First-principles data

Task: estimate the r²SCAN+U+rVV10 result for monoclinic Mn2TiO6 [C2/m].
Answer: electric field gradient (EFG) Vzz at manganese nuclei 1.84 ×10²¹ V/m², quadrupole asymmetry parameter for manganese 0.24, absolute value of eQV_zz/h at the manganese nucleus 14.7 MHz, highest zero-field quadrupole resonance frequency of the Mn nuclei 4.36 MHz, electric field gradient (EFG) Vzz at titanium nuclei 5.89 ×10²¹ V/m² and quadrupole asymmetry parameter for titanium 0.13

Q: What does r2SCAN give for Sc4C2BiSb [P-6m2]?
A: The electric field gradient (EFG) Vzz at antimony nuclei is -36.6 ×10²¹ V/m², the quadrupole asymmetry parameter for antimony is 0.00, the absolute value of eQV_zz/h at the antimony nucleus is 481 MHz and the highest zero-field quadrupole resonance frequency of the Sb nuclei is 144 MHz.